orthorhombic InPt2Al (space group Cmcm) was studied in DFT-LDA, where its N(E) within ~0.2 eV of EF equals 0.265 states/eV per atom. rhombohedral GaNi2La (space group R-3m) was studied in WC, where its N(E) within ~0.2 eV of EF equals 0.755 states/eV per atom and its average band velocity magnitude at EF equals 3.708 10⁵ m/s. tetragonal Nb3TaSe2 (space group P4mm) was studied in HSE06+D3(BJ), where its N(E) within ~0.2 eV of EF equals 0.345 states/eV per atom. orthorhombic MgIr3 (space group Cmmm) (using the Ir3Zn cell parameters) was studied in mBEEF, where its N(E) within ~0.2 eV of EF equals 0.687 states/eV per atom and its average band velocity magnitude at EF equals 5.468 10⁵ m/s. Within DFT-LDA, monoclinic PtTa5 (space group C2/m) is found to have a N(E) within ~0.2 eV of EF of 0.680 states/eV per atom. cubic SnZn2Ca (space group Fm-3m) was studied in r2SCAN meta-GGA, where its N(E) within ~0.2 eV of EF equals 0.241 states/eV per atom, its ħω_p (directional average) equals 6.251 eV and its direction-averaged ρλ equals 14.62 10⁻¹⁶ Ω m². Within DFT (PBEsol), trigonal AlGa3AsSb3 (space group P3m1) is found to have a N(E) within ~0.2 eV of EF of 0.039 states/eV per atom, a G_Hill of 30.82 GPa, a modulus of elasticity (Hill average) of 77.91 GPa, a stiffness matrix element C11 of 98.47 GPa, a stiffness matrix element C12 of 37.10 GPa and a stiffness matrix element C13 of 25.95 GPa. Within DFT (PBEsol), tetragonal W3Nb2Al (space group P4/mmm) is found to have a N(E) within ~0.2 eV of EF of 0.724 states/eV per atom, a G_Hill of 88.44 GPa, a modulus of elasticity (Hill average) of 235.4 GPa, a stiffness matrix element C11 of 334.0 GPa, a stiffness matrix element C12 of 185.0 GPa and a stiffness matrix element C13 of 159.4 GPa. Within r2SCAN-L, SbSO (space group I4/mmm) (+1% uniaxial strain along [110]) is found to have a N(E) within ~0.2 eV of EF of 0.088 states/eV per atom. tetragonal YLaCa2 (space group P4mm) was studied in HISS, where its N(E) within ~0.2 eV of EF equals 1.231 states/eV per atom and its average band velocity magnitude at EF equals 1.458 10⁵ m/s. Within WC, monoclinic Al4AuMg (space group C2/m) is found to have a N(E) within ~0.2 eV of EF of 0.365 states/eV per atom. Within SCAN+rVV10, orthorhombic BAlNP (space group Pmc21) is found to have a N(E) within ~0.2 eV of EF of 0.181 states/eV per atom. tetragonal Ir2CoTa (space group I-4m2) was studied in rev-vdW-DF2, where its N(E) within ~0.2 eV of EF equals 0.948 states/eV per atom and its average band velocity magnitude at EF equals 2.623 10⁵ m/s. cubic Au2LaCa (space group Fm-3m) was studied in optB88-vdW, where its N(E) within ~0.2 eV of EF equals 0.709 states/eV per atom and its average band velocity magnitude at EF equals 5.269 10⁵ m/s. VMoN (space group P4/nmm) was studied in optB86b-vdW, where its N(E) within ~0.2 eV of EF equals 0.596 states/eV per atom. PdAu2Zn2 (space group R-3m) (at 4.5 GPa) was studied in MS0, where its N(E) within ~0.2 eV of EF equals 0.201 states/eV per atom. Within HSE06 hybrid DFT, trigonal W2TiTa3C3 (space group P3m1) is found to have a N(E) within ~0.2 eV of EF of 0.354 states/eV per atom. hexagonal WTaSe2Te2 (space group P-6m2) was studied in rVV10, where its N(E) within ~0.2 eV of EF equals 0.748 states/eV per atom, its G_Hill equals 15.75 GPa, its modulus of elasticity (Hill average) equals 41.64 GPa, its stiffness matrix element C11 equals 73.67 GPa, its stiffness matrix element C12 equals 42.80 GPa and its stiffness matrix element C13 equals 19.69 GPa. Within MS-B86bl, cubic PtWTi2 (space group Fm-3m) (remark: doubtful) is found to have a N(E) within ~0.2 eV of EF of 0.245 states/eV per atom. Within HSE06 hybrid DFT, HfRhPt (space group Imm2) (remark: doubtful: it relaxed to a cell whose proportions differ from the given one's by over 8%) is found to have a N(E) within ~0.2 eV of EF of 0.470 states/eV per atom and an average band velocity magnitude at EF of 4.787 10⁵ m/s. tetragonal Ni2RhMgC (space group P4/mmm) (using the MgCoNi2C cell parameters) was studied in DFT (PBEsol), where its N(E) within ~0.2 eV of EF equals 0.429 states/eV per atom, its maximum site-projected spin moment equals 0.000 Bohr magnetons, its ħω_p (directional average) equals 3.832 eV, its ωp (basal plane) equals 3.442 eV, its c-axis unscreened plasma energy equals 4.512 eV and its direction-averaged ρλ equals 14.26 10⁻¹⁶ Ω m². Within vdW-DF-cx, HfMo2TiN2 (space group Pm) (on the lattice of HfZr2TiN2) is found to have a N(E) within ~0.2 eV of EF of 0.706 states/eV per atom. hexagonal In2FeSi (space group P63/mmc) was studied in WC, where its N(E) within ~0.2 eV of EF equals 0.567 states/eV per atom, its spin polarization near EF equals 42.68 % and its maximum site-projected spin moment equals 0.952 Bohr magnetons. trigonal WNbSSe3 (space group P3m1) (-0.8% isotropic strain within the (0001) plane) was studied in r2SCAN+rVV10, where its N(E) within ~0.2 eV of EF equals 0.494 states/eV per atom. orthorhombic Ti3NbC4 (space group Cmmm) was studied in SCAN+rVV10, where its N(E) within ~0.2 eV of EF equals 0.226 states/eV per atom. cubic InCuGe (space group F-43m) (using the LiInGe cell parameters) was studied in LAK, where its N(E) within ~0.2 eV of EF equals 0.219 states/eV per atom and its average band velocity magnitude at EF equals 8.883 10⁵ m/s. Within r2SCAN meta-GGA, HfNbIn (space group I4mm) is found to have a N(E) within ~0.2 eV of EF of 1.009 states/eV per atom, an average band velocity magnitude at EF of 2.472 10⁵ m/s, a ħω_p (directional average) of 3.253 eV, an ωp (basal plane) of 3.520 eV, a c-axis unscreened plasma energy of 2.638 eV and a direction-averaged ρλ of 13.75 10⁻¹⁶ Ω m². Within r2SCAN+rVV10, tetragonal GaNi2In (space group P4/mmm) is found to have a N(E) within ~0.2 eV of EF of 0.418 states/eV per atom and an average band velocity magnitude at EF of 6.705 10⁵ m/s. Y2ZnAl (space group Amm2) was studied in DFT (PBEsol), where its N(E) within ~0.2 eV of EF equals 1.064 states/eV per atom, its average band velocity magnitude at EF equals 2.387 10⁵ m/s, its G_Hill equals 36.42 GPa, its modulus of elasticity (Hill average) equals 91.52 GPa, its ħω_p (directional average) equals 2.963 eV and its direction-averaged ρλ equals 18.06 10⁻¹⁶ Ω m². cubic CuAuLaCa (space group F-43m) was studied in r2SCAN+D3(BJ), where its N(E) within ~0.2 eV of EF equals 0.676 states/eV per atom and its average band velocity magnitude at EF equals 4.850 10⁵ m/s. cubic AgPdLaCa (space group F-43m) was studied in revTPSS, where its N(E) within ~0.2 eV of EF equals 0.642 states/eV per atom and its average band velocity magnitude at EF equals 5.282 10⁵ m/s. tetragonal SnCu2Ag (space group I-4m2) (using the AgCu2Al cell parameters) was studied in HSE06 hybrid DFT, where its N(E) within ~0.2 eV of EF equals 0.175 states/eV per atom and its average band velocity magnitude at EF equals 13.63 10⁵ m/s.